First-principles data

r2SCAN+D3(BJ) predicts that HfPtSSe₃ (P3m1, No. 156) (under an applied pressure of 6 GPa) has an atomic volume of 20.3 A^3/atom.
SevenNet-l3i5 (machine-learned potential) predicts that Ti₄InN₂S (P-6m2, No. 187) (remark: without LO-TO splitting) has an ω_max(Γ) of 528 cm^-1.
DFT (LDA) gives the cesium potassium bismuth oxide CsKBi₂O₅ (P1, No. 1) (remark: doubtful: it includes the strain energy of another functional's geometry) a Cs₂Bi₂O₅–K₂Bi₂O₅ mixing energy (P1 endmembers as reference) of 19.62 meV/atom.
hybrid DFT (HSE06) predicts that the cadmium manganese sulfide Cd₂MnS₃ (P6₃mc, No. 186) ((11-20)-plane biaxial strain: +3%, cell clamped out of plane) (remark: not the ground state; without LO-TO splitting) has an ω_max(Γ) of 303 cm^-1.
r2SCANh predicts that RbZnP (P63/mmc) (on the lattice of KZnP) has a calculated minimum vertical band gap of 2.052 eV.
DFT (r2SCAN) predicts that the hafnium tungsten niobium silicide HfW₂NbSi₄ (Pm, No. 6) has a N(E) within ~0.2 eV of EF of 0.374 states/eV per atom.
HISS predicts that the Au-Cu-In compound Au₂Cu₃In (P-62m, No. 189) has a N(E) within ~0.2 eV of EF of 0.260 states/eV per atom.
DFT (r2SCAN) predicts that the vanadium tungsten boride V₂WB₆ (R-3m, No. 166) has an atomic volume of 8.1 A^3/atom.
SevenNet-0 (machine-learned potential) gives Cu₂InGaSe₂S₂ (Fmm2, No. 42) (uniaxially strained by -0.75% along [010]) a strain energy of 0.255 meV/atom and a longitudinal stress in uniaxial tension (+) or compression (−) of -0.497 GPa.
optB88-vdW predicts that the sodium lithium niobium sulfide NaLiNb₂S₄ (P-3m1, No. 164) has an atomic volume of 17.1 A^3/atom.
DFT-PBEsol gives the Ru-Ni compound Ru₅Ni (P-6m2, No. 187) (under an applied pressure of 10 GPa) (remark: without LO-TO splitting) an ω_max(Γ) of 297 cm^-1.
DFT-PBEsol predicts that Cd₂HgZnSe₃S (Pmm2, No. 25) ((001)-plane biaxial strain: +2.4%, cell clamped out of plane) has a strain energy of 10.38 meV/atom and an avg. in-plane stress (+ = tension) of 2.550 GPa.